Computed values

| formula | system | functional | remark | result |
|---|---|---|---|---|
| the Σ11 (113)[1-10] symmetric tilt grain boundary in CsCl-type IrAl | - | PBEsol | not checked against measurements | work of separation 3.96 J/m² |
| Σ21 (4-21)[11-2] symmetric tilt grain boundary in bcc Mo | - | PBEsol | not checked against measurements | work of separation 4.76 J/m² |
| Σ = 33 (118) symmetric tilt boundary about the [11̄0] axis in fcc Cu | - | PBEsol | not checked against measurements; a lower structure may exist; may depend on the cell's size | work of separation 3.26 J/m² |
| C11b MoSi₂(110)/H/C11b MoSi₂(110) junction with 7.1 H atoms/nm² | lower layer first, close-packed rows parallel | RPBE | the same calculation in r2SCAN missed its lab check; an idealized interface; a lower structure may exist | work of separation (at the weakest cut) 2.86 J/m² |